DFT results

Rb<sub>3</sub>NdTm<sub>2</sub>Te<sub>6</sub> (space group C2/m)
functional: r2SCAN+rVV10
electron mass parallel to the b-axis: 0.43 m_0
effective electron mass in the a direction: 0.43 m_0
electron effective mass perpendicular to the ab plane: 0.73 m_0

Sc2Mg2CuAu2Zn (space group P-4m2)
functional: DFT-r2SCAN
bare intraband plasma frequency ħω_p: 5.31 eV
minimum Drude plasma frequency over polarization directions: 5.22 eV
lowest plasmon frequency: 12.61 eV
plasmonic quality factor −ε<sub>1</sub>/ε<sub>2</sub> at 633 nm: 0.87
solar absorptance α<sub>s</sub> (opaque): 34 %
daylight transmission at 10 nm thickness: 48 %

Rh<sub>7</sub>Sn<sub>3</sub>B<sub>2</sub> (space group Cmmm)
functional: DFT-r2SCAN
density of states at the Fermi level with spin-orbit coupling: 0.32 per eV per atom

Pd9CuIn2 (space group P4/mmm)
functional: DFT-r2SCAN
ε<sub>2</sub> at 3 eV excluding the intraband (Drude) term: 10
ε<sub>2</sub> at 5 eV excluding the intraband (Drude) term: 5.9

C<sub>12</sub>H<sub>16</sub>Cl<sub>2</sub>N<sub>4</sub>Ni (space group P2<sub>1</sub>/c)
functional: r2SCAN+rVV10
atomic volume: 9.8 Å³/atom

La3RhAg (space group P-1)
functional: DFT-r2SCAN
plasma frequency: 2.41 eV
root mean square (RMS) electron velocity on the Fermi surface: 2.63 ×10⁵ m/s
resistivity–mean free path product (ρλ): 23.6 ×10⁻¹⁶ Ω m²
lowest Drude plasma frequency: 2.20 eV
maximum Drude plasma frequency: 2.60 eV
ρλ along the most favorable axis: 21.1 ×10⁻¹⁶ Ω m²

CaGaSbO5 (space group C2/c)
functional: DFT-r2SCAN
effective electron mass at 15° to the a* axis: 0.37 m_0
m<sub>e</sub>* perpendicular to that axis: 0.36 m_0

Fe5Sb(PO4)6 (space group P1)
functional: r2SCAN+U
C<sub>11</sub>: 185 GPa
C<sub>12</sub>: 115 GPa
C<sub>13</sub>: 115 GPa
C<sub>22</sub>: 204 GPa
C<sub>23</sub>: 106 GPa
C<sub>33</sub>: 219 GPa

Pt<sub>5</sub>CdP (space group P4/mmm)
functional: DFT-r2SCAN
ε<sub>2</sub> at 3 eV excluding the intraband (Drude) term: 13
ε<sub>2</sub> at 5 eV excluding the intraband (Drude) term: 6.7

Sc3Zn3O (space group Fd-3m)
functional: DFT-r2SCAN
C<sub>11</sub>: 229 GPa
C<sub>12</sub>: 51.6 GPa
C<sub>44</sub>: 78.4 GPa

CsBe<sub>2</sub>MnCl<sub>8</sub> (space group P-1)
functional: r2SCAN+U+rVV10
effective mass of electrons: 2.80 m_0

Ca3Au2Bi2 (space group Cmmm)
functional: r2SCAN+rVV10
Ca-3d N(E<sub>F</sub>) per eV per Ca atom: 0.20
Au-5d N(E<sub>F</sub>) per eV per Au atom: 0.041
Bi-6s N(E<sub>F</sub>) per eV per Bi atom: 0.018
Bi-6p N(E<sub>F</sub>) per eV per Bi atom: 0.43